DFT results

Ni2Mn5O12 (nickel manganese oxide) in C2/m, No. 12 | GGA-PBE | formation energy: -1.5 eV per atom
PbSiO3 in P2_1/c, No. 14 | r²SCAN | formation energy: -2.3 eV per atom; vs expt.: PbSiO3 (phase not stated): formation enthalpy = -1145.7 kJ/mol, or -2.3749 eV/atom (298 K)